Simulation summary

[DFT (PBEsol)] Sc2MgSi2 (P4/mbm) (remark: without LO-TO splitting): highest zone-center phonon frequency = 443 cm-1
[TM] Ge2Sn (Imm2): density of states within about 0.2 eV of the Fermi level = 0.027 states/eV per atom
[GW (G₀W₀@r2SCAN)] KAgCu2Br4 (I222): computed smallest direct gap = 3.793 eV
[rigid-ion Morse (force field)] ZrTiO4 (I41md): volume = 12 Å³/atom
[DFT (PBEsol)] TaSi2C3 (I-4m2): formation energy = 0.1 eV/atom
[DFT-LDA] Hf2AlN3 (Immm) (remark: doubtful: it includes the strain energy of another functional's geometry): formation energy = -1.8 eV/atom
[HISS] MgBi4O8 (P-1): volume = 15 Å³/atom
[HSE06 hybrid DFT] In2GaAlAsP3 (Cm): highest zone-centre vibration of the computed cell = 410.1 cm⁻¹, energy of mixing from In2GaAlAs4 and In2GaAlP4 in the Cm structure = 1.405 meV/atom